Computed values

compound; space group; system; functional; remark; result
vanadium nitride (VN); P-6m2; Be diffusion via vacancies, N-site substitutional–vacancy pair, vacancy also on the N site; optB86b-vdW on r2SCAN geometries; "not checked against measurements; a structure wasn't relaxed in its final electronic state"; binding energy of the solute–vacancy pair (positive values mean binding) 1.07 eV
Ru(0001) slab with an ordered (2×2) overlayer of O adatoms in threefold hcp positions (¼ monolayer); -; "C atom (in C8H20N2Si; bonded to 3 C and N; C-C 1.52 to 1.53 Å, C-N 1.52 Å) of reacted SiH2(NHtBu)2 (split into C8H20N2Si (on O and Ru) and 2 × H (on Ru)), adsorbate coverage of 0.57 per nm²"; r2SCAN ΔSCF on r2SCAN+rVV10 geometries; "not checked against measurements; other products may be lower"; "core-level C 1s binding-energy shift (relative to C bonded to N and 3 C in gaseous SiH2(NHtBu)2, after adding the adsorbate-free surface's work function) -0.29 eV; initial-state part of the C 1s shift (relative to C bonded to N and 3 C in gaseous SiH2(NHtBu)2, after adding the adsorbate-free surface's work function) 1.66 eV; final-state (screening) part of the C 1s shift (relative to C bonded to N and 3 C in gaseous SiH2(NHtBu)2, after adding the adsorbate-free surface's work function) -1.95 eV"